DFT results

Y5N3F4 in R-3m
functional: r2SCAN+D4
G: 75 GPa
modulus of elasticity: 186 GPa

lithium cobalt gallium oxide LiCo4GaO8 in R-3m
functional: r2SCAN+U
G: 97 GPa
modulus of elasticity: 250 GPa

ZrN in P63/mmc
functional: r²SCAN
G: 159 GPa
modulus of elasticity: 395 GPa
experiment: ZrN (Fm-3m): shear modulus 160 GPa; ZrN (fcc, Fm-3m): Young's modulus 510 GPa

tantalum vanadium boride Ta2VB2 in P4/mbm
functional: r²SCAN
G: 210 GPa
modulus of elasticity: 503 GPa

ZnAlON in Pna21
functional: r²SCAN
G: 79 GPa
modulus of elasticity: 204 GPa

Mg2InN in P-3m1
functional: PBEsol
G: 23 GPa
modulus of elasticity: 62 GPa

cesium manganese oxide CsMn4O8 in Cm
functional: r²SCAN
G: 67 GPa
modulus of elasticity: 175 GPa

potassium molybdenum oxide KMoO3 in Pm-3m
functional: r²SCAN
G: 130 GPa
modulus of elasticity: 324 GPa

Ag2BeSiS4 in I-4
functional: r²SCAN
G: 23 GPa
modulus of elasticity: 63 GPa

niobium vanadium technetium oxide Nb17V6Tc8O16 in P4/mmm
functional: r²SCAN
G: 144 GPa
modulus of elasticity: 366 GPa

YAB (YAl3(BO3)4) in R32
functional: r2SCAN+rVV10
G: 92 GPa
modulus of elasticity: 240 GPa

silver gallium sulfide AgGaS2 in Pmc21
functional: r²SCAN
G: 21 GPa
modulus of elasticity: 57 GPa
experiment: AgGaS2 (I-42d): shear modulus 19 GPa, Young's modulus 52 GPa

WC-type ZrSe
functional: r²SCAN
G: 77 GPa
modulus of elasticity: 193 GPa

potassium barium copper oxide K2BaCu2O3 in Amm2
functional: r2SCAN+U
G: 21 GPa
modulus of elasticity: 55 GPa

NiGe2SiO7 in P1
functional: PBEsol
G: 73 GPa
modulus of elasticity: 189 GPa

strontium indium gallium arsenide Sr3In4Ga2As6 in P2/m
functional: r²SCAN
G: 33 GPa
modulus of elasticity: 82 GPa